{"compound": "Mn2MoO6Sc", "space_group": "P1", "method": "r²SCAN", "E_f [eV/atom]": -2.44}
{"compound": "Li3S4V", "space_group": "I-42m", "method": "HSE", "theoretical lowest direct bandgap [eV]": 2.81}
{"compound": "KN3Si2", "space_group": "Cmc2_1", "method": "r²SCAN", "modulus of rigidity [GPa]": 134, "elastic modulus (E) [GPa]": 328}
{"compound": "NaY(CO3)2", "space_group": "P-31c", "method": "HSE", "theoretical energy band gap [eV]": 6.23}
{"compound": "I-Cu2Se4W", "method": "HSE06, on the structure from HSEsol", "high-frequency dielectric constant (HSE06)": 6.24}
{"compound": "CW", "space_group": "R-3m", "experiment": "CW (P-6m2): formation enthalpy = -38.07 kJ/mol (298 K)", "method": "r²SCAN", "E_f [eV/atom]": -0.12}
{"compound": "Bi2ClO4Sc", "space_group": "P4/mmm", "method": "r²SCAN+rVV10", "D_calc [g cm⁻³]": 7.53, "energy relative to competing phases [meV per atom]": 8, "cohesive energy Ec [eV/atom]": 4.96}
{"compound": "MnMo", "space_group": "Pm-3m", "method": "GGA-PBE", "theoretical energy band gap [eV]": 0.00}
{"compound": "MnFe2As3", "space_group": "P63/mcm", "method": "r²SCAN", "net spin moment [μ_B/atom]": 0.00}
{"compound": "Li2CrF6", "space_group": "P21/c", "method": "r²SCAN+U", "E_f [eV/atom]": -2.95}
{"compound": "GaMgO5P", "space_group": "C2/m", "method": "r²SCAN", "bulk modulus B [GPa]": 92}
{"compound": "N2NaV", "space_group": "P4/nmm", "method": "r²SCAN", "E_f [eV/atom]": -0.91}